Calculated properties

Formula, Space group, Method, L* value, CIELAB red-green coordinate a*, Yellowness (b*), C* (CIELAB color)
Pt2SiY, No. 62, r2SCAN meta-GGA, 76, -2, 3, 4
Ge4La3Pd2, No. 12, r2SCAN meta-GGA, 71, 2, -1, 2
Y6ZnGa2, Immm, r2SCAN meta-GGA, 77, 0.00, 4, 4
Ag3Au4Ga, No. 139, r2SCAN meta-GGA, 88, 0.00, 15, 15
ZrPdCuZn, F-43m, r2SCAN meta-GGA, 68, -5, -1, 5
CeN2Pa, No. 166, r2SCAN meta-GGA, 61, 8, 7, 11
alpha-molybdenum diboride, No. 191, r2SCAN meta-GGA, 90, -2, 5, 5
Al3Ge2La3, No. 63, r2SCAN meta-GGA, 74, 2, 0.00, 2
CoCuGa2, No. 123, r2SCAN meta-GGA, 77, -2, 4, 4
Cu5Pd2Rh, No. 139, r2SCAN meta-GGA, 83, 0.00, 4, 4
Bi2GeLa7N2, No. 139, r²SCAN+rVV10, 68, -3, 0.00, 3
Bi4GaIn7, No. 12, r²SCAN+rVV10, 86, 2, 1, 2
Nb14RhTa, No. 123, r2SCAN meta-GGA, 83, 2, 3, 4
AgFS, No. 2, r2SCAN meta-GGA, 70, -5, 14, 15
As2GeSY4, No. 10, r2SCAN meta-GGA, 65, 0.00, 0.00, 0.00
Al2LiMgPd2, No. 164, r2SCAN meta-GGA, 81, 9, 25, 26
CaGaMg2, No. 129, r2SCAN meta-GGA, 88, -2, -2, 3
CuPd4W, No. 47, r2SCAN meta-GGA, 84, 0.00, 0.00, 0.00
In3Np, No. 221, r2SCAN meta-GGA, 86, -1, 5, 5
Mg3RhSn2, No. 71, r2SCAN meta-GGA, 77, 1, 7, 7
C2Er2Re, No. 62, r2SCAN meta-GGA, 71, 2, -1, 2
Hf2NPt, No. 63, r2SCAN meta-GGA, 75, 2, -1, 2
AuCTiZr2, No. 123, r2SCAN meta-GGA, 75, -2, -1, 2
La2Rh5As2, P4/mmm, r2SCAN meta-GGA, 78, 1, 7, 7
RhZr5, No. 123, r2SCAN meta-GGA, 81, -1, 6, 6
In5LaPt, No. 123, r2SCAN meta-GGA, 84, 1, 4, 4
Sc2Pd2Ga, Immm, r2SCAN meta-GGA, 73, 5, 7, 8
Ba3Cu2Pd7, No. 166, r2SCAN meta-GGA, 78, 0.00, 0.00, 0.00
Ru5SiTa2, No. 55, r2SCAN meta-GGA, 77, 0.00, -5, 5
Zn3GaO4, I-42m, r2SCAN meta-GGA, 48, 60, 64, 88
Au5Sb, No. 12, r2SCAN meta-GGA, 87, -1, 6, 6
CrCo2ZnC, P4/mmm, r2SCAN meta-GGA, 77, 1, 4, 4